First-principles data

rutile TiO2–ZrO2 with (101) superlattice ordering, 2 and 2 cation planes in turn, stress-free, space group P21/c, the ideal rutile cell's axes, single domain at 0 K and fixed strain; r²SCAN+rVV10 with PBEsol's Born charges and ε∞ (remark: this method missed its lab check; undoped rutile TiO2 comes out much too soft); mean static permittivity 70.8; static permittivity normal to the layers 60.2; static permittivity along a 49.6; static permittivity along b 99.4; static permittivity along c 63.3
C-substituted perovskite SrZrO3 (1 C on Zr sites per 8 formula units), stress-free, space group P1, pseudocubic axes a ≤ b ≤ c, single domain at 0 K and fixed strain; r²SCAN+rVV10 with PBEsol's Born charges and ε∞ (remark: this method missed its lab check); mean static permittivity 27.0; static permittivity along a 27.3; static permittivity along b 25.8; static permittivity along c 28.0
Al-doped ferroelectric ZrO2 (Pca21, 12.5% cation substitution, 3.12% of O sites vacant for charge compensation) with dopants filling adjacent (001) cation planes one after another, stress-free, Zr28Al4O62 cell; DFT-PBEsol; mean static permittivity (at fixed strain) 27.4; static permittivity along the long axis a (at fixed strain) 21.7; static permittivity along b (at fixed strain) 29.5; static permittivity along the polar axis c (at fixed strain) 31.1
t-HfO2:Be (P42/nmc) with 3.12% Be on the cation sublattice and 1.56% charge-compensating V_O on the O sublattice, clamped to the polar phase's (111) plane at -2% biaxial strain, in its own lowest orientation, one quasi-random Hf31BeO63 cell; r²SCAN+rVV10 (remark: this method missed its lab check; the tetragonal cell is distorted, and is tetragonal only on average); mean static permittivity (at fixed strain) 27.4; static permittivity normal to the film (at fixed strain, with its fourfold axis at about 55° to the film's normal) 29.3; lowest principal static permittivity (at fixed strain) 18.9; middle principal static permittivity (at fixed strain) 31.5; highest principal static permittivity (at fixed strain) 32.0
TiO2:Zn,Ta (rutile, 1 Zn_Ti + 2 Ta_Ti in 16 f.u.), lowest arrangement found, stress-free, space group Cm, the ideal rutile cell's axes a ≤ b, single domain at 0 K and fixed strain; DFT-PBEsol (remark: the same calculation in r2SCAN+rVV10 missed its lab check; the rutile cell can't hold a distortion that may lower it; functionals disagree on how polar it is; the cell is polar, so this may be a frozen ferroelectric's response; undoped rutile TiO2 comes out much too soft); mean static permittivity 215; static permittivity along a 206; static permittivity along b 206; static permittivity along c 231
Si,Sn-codoped polar orthorhombic ZrO2 (Pca2₁) with 3.12% Si and 3.12% Sn on the cation sites, stress-free, one quasi-random Zr30SiSnO64 cell; DFT-r2SCAN; mean static permittivity (at fixed strain) 27.0; static permittivity along the long axis a (at fixed strain) 20.7; static permittivity along b (at fixed strain) 29.0; static permittivity along the polar axis c (at fixed strain) 31.4
tetragonal ZrO2:Sn (P42/nmc, Sn at 6.25% of cations), clamped to the polar phase's (001) plane at 0% biaxial strain, in its own lowest orientation, one quasi-random Zr30Sn2O64 cell; DFT-r2SCAN (remark: the same calculation in r2SCAN+rVV10 missed its lab check); mean static permittivity (at fixed strain) 66.0; static permittivity normal to the film (at fixed strain, with its fourfold axis in the film's plane) 99.2; lowest principal static permittivity (at fixed strain) 17.7; middle principal static permittivity (at fixed strain) 72.5; highest principal static permittivity (at fixed strain) 107.8
calcium and tantalum co-doped tetragonal-phase Hf0.5Zr0.5O2 (P42/nmc), at 3.12% and 6.25% of cation sites, respectively, stress-free, one quasi-random Zr15Hf14Ta2CaO64 cell; DFT-r2SCAN (remark: the same calculation in r2SCAN+rVV10 missed its lab check; the tetragonal cell is distorted, and is tetragonal only on average); mean static permittivity (at fixed strain) 32.3; lowest principal static permittivity (at fixed strain) 22.9; middle principal static permittivity (at fixed strain) 36.5; highest principal static permittivity (at fixed strain) 37.6
tetragonal P42/nmc Hf0.5Zr0.5O2 co-doped with Ta on 12.5% of cation sites and N on 6.25% of anion sites, stress-free, one quasi-random Hf14Zr14Ta4O60N4 cell; r²SCAN+rVV10 (remark: this method missed its lab check; the tetragonal cell is distorted, and is tetragonal only on average; the atoms moved further after the cell was relaxed, which leaves some stress); mean static permittivity (at fixed strain) 46.7; lowest principal static permittivity (at fixed strain) 20.2; middle principal static permittivity (at fixed strain) 55.3; highest principal static permittivity (at fixed strain) 64.7
Zn-W co-doped m-Hf0.5Zr0.5O2 (P21/c), 3.12 cat% Zn and 3.12 cat% W, stress-free, one quasi-random Hf15Zr15ZnWO64 cell; r²SCAN+rVV10; mean static permittivity (at fixed strain) 19.3; lowest principal static permittivity (at fixed strain) 15.9; middle principal static permittivity (at fixed strain) 20.3; highest principal static permittivity (at fixed strain) 21.8